We ran PET-OMAD-S (machine-learned potential) on neutral interstitial B (B$_\text{i}$) in GaIrZr$_{4}$ [I422] (24-atom cell, chemical potentials of the pure elements) and found that its energy of formation is 0.1 eV. We ran r²SCAN+rVV10 on the (100) surface of Sc2Mn2Ga2C [C2/m] (4.3 Å film) (remark: doubtful: it includes the strain energy of another functional's geometry) and found that its surface energy σ is 1.7 J m-2. When a neutral Ga vacancy (V$_\text{Ga}$) (site 1 of 6) in Ga$_{6}$PAs$_{4}$Sb [Cm] (36-site supercell) is calculated with OFR2, the theoretical electronic gap between occupied and empty levels is 0.000 eV. When PtScMg (10$\bar{1}$0) [P$\bar{6}$2m] (18.4 Å slab) is calculated with r²SCAN, the mean nearest-neighbour (NN) spacing is 2.702 angstrom, the film thickness measured between the outermost atomic centers is 16.77 angstrom and the shortest interatomic contact is 2.592 angstrom.